Calculated properties

When Cu$_{15}$La$_{2}$Pd$_{2}$ (R$\bar{3}$m, #166) is calculated with r2SCAN, the Re(ε) at 633 nm is -5.6 and the imaginary relative permittivity (2nk) at 633 nm is 15.